Calculated properties

DFT (r2SCAN) gives La7Ru2Ag2 (space group Imm2) an average Bader charge of La of 0.92 e, an average Bader charge of Ru of -1.95 e and an average Bader charge of Ag of -1.27 e.
hybrid DFT (HSE06) gives F4O2Rb2Ru (space group C2/m) a calculated E_g of 3.12 eV.
DFT (r2SCAN) predicts that As4Hf2Ni3PdTi (space group Pm) has an average Bader charge of Hf of 1.67 e, an average Bader charge of Ti of 1.43 e, an average Bader charge of Ni of -0.17 e, an average Bader charge of Pd of -0.62 e and an average Bader charge of As of -0.91 e.
DFT (r2SCAN) gives Ga2InNi5 (space group I4/mmm) a R(450 nm) of 38 %, a R(550 nm) of 53 %, a R(633 nm) of 60 % and a R(650 nm) of 61 %.
r2SCAN shifted to the HSE06 gap predicts that CsN2O8V (space group P212121) has a n_∞ of 1.72, an ε_∞ of 2.97, a n(589 nm) of 1.77, a double refraction at long wavelengths of 0.090, an optical birefringence at 589 nm of 0.069 and an Abbe coefficient of 20.
DFT (r2SCAN) gives AmBaKO6W (space group F-43m) a potassium electric field gradient (V_zz) of -0.052 ×10²¹ V/m², an asymmetry parameter of the electric field gradient at K of 0.08, a size of the K NMR quadrupolar coupling C_Q of 0.075 MHz, a highest ν_NQR(K) of 0.038 MHz, a barium electric field gradient (V_zz) of -1.05 ×10²¹ V/m² and an asymmetry parameter of the electric field gradient at Ba of 0.04.
r2SCAN+rVV10 gives BiGaLa2 (space group Cmcm) a ρλ figure of merit along the worst transport axis of 241 ×10⁻¹⁶ Ω m².
DFT (r2SCAN) predicts that Pd3Sc2Si2 (space group Pbam) has a CIE L* of 76, a CIELAB a* (+ red, − green) of 1, a b* (CIELAB color) of 4 and a C* (CIELAB color) of 4.
r2SCAN shifted to the HSE06 gap gives BaCuF8Zn2 (space group P-1) a n_∞ of 1.46, an ε_∞ of 2.13, a n(589 nm) of 1.47, a double refraction at long wavelengths of 0.047, an optical birefringence at 589 nm of 0.049 and an Abbe coefficient of 89.
r2SCAN+U predicts that scheelite-type CeMo2NaO8 (space group I-4) has an electron DOS effective mass of 4.4 m_0, an effective conduction band density of states (300 K) of 2.3e+20 cm^-3, a ΔE to next CB (same spin) of 0.14 eV, an absolute energy difference between the majority- and minority-spin conduction band edges of 0.00 eV, a density of states effective mass of holes of 23 m_0 and a VB effective density of states at 300 K of 2.7e+21 cm^-3.
r2SCAN+U+rVV10 gives CuI4Mn (space group I-4) a calculated E_g^SOC of 0.00 eV.
DFT (r2SCAN) gives Ga4GePd3Sr2 (space group P-4m2) a heat of formation of -0.67 eV per atom.